Computed values

## gaseous CF3CF=CH2, name: 2,3,3,3-tetrafluoropropene
G0W0@ωB97X-D3(BJ)//ωB97X-D3(BJ) results
remark: not checked against measurements
binding energy of occupied level 17 (counted from the highest, with levels of like energy grouped): 41.3 eV

## gaseous Se(OiPr)2, name: diisopropoxoselenium
G0W0@ωB97X-D3(BJ)//ωB97X-D3(BJ) results
remark: not checked against measurements
binding energy of occupied level 17 (counted from the highest, with levels of like energy grouped): 21.6 eV
binding energy of occupied level 18 (counted from the highest, with levels of like energy grouped): 22.5 eV
binding energy of occupied level 19 (counted from the highest, with levels of like energy grouped): 24.6 eV
binding energy of occupied level 20 (counted from the highest, with levels of like energy grouped): 25.0 eV
binding energy of occupied level 21 (counted from the highest, with levels of like energy grouped): 30.7 eV
binding energy of occupied level 22 (counted from the highest, with levels of like energy grouped): 31.5 eV